First-principles data

sphalerite (ZnS), H_{i} center, charge -1, C2v symmetry, local vibrational mode: the highest of 3 / PBEsol at r²SCAN's lattice / harmonic mode frequency ω (64-site supercell, Brillouin zone sampled at one point) 1207 1/cm
(101)-oriented alpha-cristobalite SiO2 with 4.9 Q3 Si-OH surface sites per nm², gain peak (mostly the O-H stretch of weakly hydrogen-bonded OH bonded to Si; the higher in wavenumber of 2 such) in the infrared difference spectrum (after less before, reacting groups only, field normal to the surface, 20 cm-1 line width) of the step Hf-O-H* + AlMe3 → Hf-O-AlMe2* + CH4 (earlier: HfCl4 binds at O-H and loses Cl as HCl, then H2O replaces the grafted group's Cl with OH, releasing HCl (three times)), supercell cross-section 1.6 nm² / r²SCAN+rVV10 (remark: such values missed their lab check in r2SCAN+rVV10; the product may have lower forms) / harmonic vibrational frequency 3769 1/cm
alpha-Ge, (Bi_{Ge}–S_{Ge}) defect complex, at the measured lattice, charge -1, Cs symmetry, local vibrational mode: the highest of 2, an asymmetric Ge-S-Ge stretch / PBEsol / harmonic mode frequency ω (64-site supercell, Brillouin zone sampled at one point) 350 1/cm
β-Si3N4(0001) with 6.0 NH2/nm² and 6.0 NH/nm², band of the bend of CH bonded to two C (mixed with the C-C stretch of CH bonded to two C; the highest in wavenumber of 9 such; one mode per cell) at the reacting site after the step N-H* + SiPh(OMe)3 → N-SiPh(OMe)2* + MeOH, supercell cross-section 1.5 nm² / PBEsol (remark: such values missed their lab check in r2SCAN+rVV10; the product may have lower forms) / harmonic vibrational frequency 1464 1/cm
HfO2 [Pca21], (C_{O}–Si_{Hf}) defect complex, charge -2, at a 4-fold site of O, C1 symmetry, local vibrational mode: the highest of 2, mainly a stretch of Si-C / RPBE at r²SCAN's lattice (remark: its lab check passed, but had no case like this) / harmonic frequency 861 1/cm
2H-MoS2 [P63/mmc], C on S's site next to W on Mo's site, 2H polytype, at the measured lattice, charge 0, Cs symmetry, local vibrational mode: the highest of 3, mainly a stretch of W-C / PBEsol / harmonic frequency 642 1/cm
clean (0001) surface of ruthenium, band of the up-and-down vibration of H bonded to three Ru (one mode per cell) at the reacting site after the step NH2* → NH* + H* (earlier: NH2 is adsorbed alone), supercell cross-section 1.0 nm² / PBEsol (remark: such values missed their lab check in r2SCAN+rVV10; the product may have lower forms) / harmonic vibrational frequency 1201 1/cm
Si(110) with adsorbed H covering the rest of the surface, band of the Si-H stretch of SiH bonded to Ge and two Si (one mode per cell) beside the reacting site before the step SiH2Cl2(g) → SiHCl2* + H* (at two bonded surface atoms (bare Ge and bare Ge)), supercell cross-section 1.3 nm² / rev-vdW-DF2 / harmonic vibrational frequency 2049 1/cm
wurtzite GaN [P63mc], (Be_{Ga}–Si_{Ga}) defect complex, charge 0, Cs symmetry, local vibrational mode: the highest of 9, mainly a stretch of N-Si / PBEsol at r²SCAN's lattice / harmonic frequency 785 1/cm
TiN(111), with a full layer of O in the places of the next N, and H on one O in three, band of the symmetric Ti-O stretch of O bonded to three Ti (the lower in wavenumber of 2 such; 7 modes per cell), 0.9 nm² cell / PBEsol (remark: such values missed their lab check in r2SCAN+rVV10; an idealized termination) / mean harmonic wavenumber weighted by IR intensity 526 1/cm
ordered Hf0.5Zr0.5O2 [Pc], (Mg_{Hf}–Si_{Hf}) defect complex, polar orthorhombic phase, Hf and Zr in alternate (001) planes, charge -2, C1 symmetry, local vibrational mode: the highest of 3, mainly a stretch of O-Si / r2SCAN (remark: its lab check passed, but had no case like this) / harmonic frequency 1001 1/cm / ω_harm (defect ²⁸Si → ³⁰Si) 987 1/cm / harmonic vibrational frequency with ¹⁸O substituted for ¹⁶O at an O site 1.60 Å from the defect Si atom 975 1/cm
clean (111) surface of gold, band of the antisymmetric deformation of CH3 bonded to Si (mixed with the umbrella of CH3 bonded to N; 7 modes per cell) at the reacting site after the step SiMe3(NMe2) → SiMe3* + NMe2*, supercell cross-section 1.2 nm² / rev-vdW-DF2 (remark: such values missed their lab check in r2SCAN+rVV10; the real surface's full reconstruction is left out; the product may have lower forms) / mean harmonic wavenumber weighted by IR intensity 1396 1/cm
clean (111) surface of aluminum, band of the rock of CH3 bonded to N (mixed with the umbrella of CH3 bonded to Si; the highest in wavenumber of 3 such; one mode per cell) at the reacting site after the step SiMe3* → SiMe2* + Me* (earlier: SiMe3(NMe2) dissociates at its bond to NMe2), supercell cross-section 1.1 nm² / PBEsol (remark: such values missed their lab check in r2SCAN+rVV10; the product may have lower forms) / harmonic vibrational frequency 1178 1/cm
rutile GeO2 [P42/mnm], (N_{O}–N_{O}) defect complex, charge -1, C1 symmetry, local vibrational mode: the 2nd highest of 2, mainly a stretch of Ge-N / PBEsol at r²SCAN's lattice (remark: its lab check passed, but had no case like this; may lie within the host's longitudinal optical band) / harmonic frequency 894 1/cm
zinc-blende GaAs [F-43m], Be on Ga's site next to a vacancy of As, charge +2, C3v symmetry, local vibrational mode: the highest of 2, 2-fold degenerate / PBEsol at r²SCAN's lattice / harmonic mode frequency ω (64-site supercell, Brillouin zone sampled at one point) 567 1/cm
clean (110) surface of molybdenum, band of the antisymmetric deformation of CH3 bonded to Mo and Si (the higher in wavenumber of 2 such; 2 modes per cell) at the reacting site after the step SiHMe3 → SiMe3* + H*, supercell cross-section 1.1 nm² / r²SCAN+rVV10 (remark: such values missed their lab check in r2SCAN+rVV10; the product may have lower forms) / mean harmonic wavenumber weighted by IR intensity 1455 1/cm / harmonic frequency with H replaced by D 1054 1/cm
rhombohedral LaAlO3 [R-3c], N_{O} center, charge +3, C1 symmetry, further mode above the host's phonon bands: the 2nd highest of 3, largest on an O with 2 Al and 3 La as neighbours / r2SCAN / harmonic frequency 859 1/cm
CuAu-I ordered InGaAs2 [P-4m2], Be on Ga's site next to interstitial H, In and Ga in alternate (001) planes (the real alloy is mostly random), charge 0, Cs symmetry, local vibrational mode: the highest of 6, mainly a stretch of As-H / r2SCAN (remark: the cell may be too small) / harmonic frequency 2037 1/cm / harmonic mode frequency ω (64-site supercell, Brillouin zone sampled at one point) 2037 1/cm / harmonic frequency with the defect's H replaced by D 1450 1/cm
hydroxylated (0001) surface of α-Al2O3 at a bridging OH coverage of 15.3 nm⁻², band of the Al-O stretch of O bonded to two Al and Ru (mixed with the bend of CH bonded to two C and Ru; one mode per cell) at the reacting site after the step O-H* + Ru(EtCp)2 → O-Ru(EtCp)* + EtCpH, supercell cross-section 1.4 nm² / PBEsol (remark: such values missed their lab check in r2SCAN+rVV10; the product may have lower forms) / harmonic vibrational frequency 748 1/cm
cubic Y2O3 [Ia-3], (Al_{Y}–N_{O}) defect complex, charge +4, C1 symmetry, local vibrational mode: the 4th highest of 6, mainly a stretch of O-Al / r2SCAN (remark: its lab check passed, but had no case like this) / harmonic frequency 737 1/cm / harmonic vibrational frequency with ¹⁸O substituted for ¹⁶O at an O site 1.75 Å from the defect Al atom 710 1/cm
4H-SiC, S_{Si} center, 4H polytype, charge 0, Cs symmetry, local vibrational mode: the 3rd highest of 4 found about its light atoms, mostly of atoms other than the defect's S, in a phonon gap / HSE06 at r²SCAN's lattice (remark: its lab check passed, but had no case like this) / harmonic frequency 724 1/cm
ZnTe [F-43m], interstitial H next to interstitial H, charge 0, nearly D2d symmetry, local vibrational mode: the 2nd highest of 4, mainly a rattling of the whole H2 molecule, 2-fold degenerate / r2SCAN / harmonic frequency 570 1/cm / harmonic mode frequency ω (64-site supercell, Brillouin zone sampled at one point) 575 1/cm / ω_harm (H → D at both defect H sites) 405 1/cm
bare Cu(110), band of the antisymmetric deformation of CH3 bonded to N (4 modes per cell) at the reacting site after the step SiMe3(NMe2) → SiMe3* + NMe2*, 1.1 nm² cell / r²SCAN+rVV10 (remark: such values missed their lab check in r2SCAN+rVV10; the product may have lower forms) / mean harmonic wavenumber weighted by IR intensity 1486 1/cm / harmonic frequency with H replaced by D 1075 1/cm
clean (111) surface of iridium, band of the C-C stretch of CH3 bonded to C (2 modes per cell) at the reacting site after the step ZnEt* → Zn* + Et* (earlier: ZnEt2 dissociates at its bond to Et), supercell cross-section 1.0 nm² / r²SCAN+rVV10 (remark: such values missed their lab check in r2SCAN+rVV10; noisy force constants; the product may have lower forms) / mean harmonic wavenumber weighted by IR intensity 1023 1/cm
clean (111) surface of nickel, band of the Mo-Cl stretch of Cl bonded to Mo (one mode per cell) at the reacting site after the step MoO2Cl2 → MoO2Cl* + Cl*, supercell cross-section 0.8 nm² / r²SCAN+rVV10 (remark: such values missed their lab check in r2SCAN+rVV10; the product may have lower forms) / harmonic vibrational frequency 414 1/cm
cuprite Cu2O, (Cl_{O}–N_{O}) defect complex, charge 0, Cs symmetry, further mode above the host's phonon bands: the only one, largest on an O with 4 Cu as neighbours / r2SCAN (remark: the structure may be metastable in r2SCAN) / harmonic frequency 691 1/cm
pristine InP(110), band of the antisymmetric C-H stretch of CH3 bonded to Si (6 modes per cell) at the reacting site after the step SiMe3(NMe2) → SiMe3* + NMe2*, supercell cross-section 1.5 nm² / r²SCAN+rVV10 (remark: the product may have lower forms) / mean harmonic wavenumber weighted by IR intensity 3084 1/cm / anharmonic wavenumber ν̃_anh (Morse approximation) 2955 1/cm / harmonic frequency with H replaced by D 2281 1/cm